We ran ωB97X-D3(BJ) on an intermediate of the gas-phase ligand exchange Ti(N(CH3)2)2Cl2 + AlH3 → TiH(N(CH3)2)2Cl + AlH2Cl (singlet, with both the old and the new bonds) and found that its Al-Cl distance (bond that the reaction forms) is 2.24 Å and its Al-Cl Mayer bond order (bond that the reaction forms) is 0.69.